Calculated properties

ZrBa2TeO6 (space group Fm-3m), wavelength: 589 by HSE06 with independent particles, at 589 nm => index of refraction at λ = 589 nm (HSE06, if hν is below the direct bandgap) 2.30, birefringence Δn at 589 nm from the HSE06 band structure (for a photon energy below the direct gap) 0.000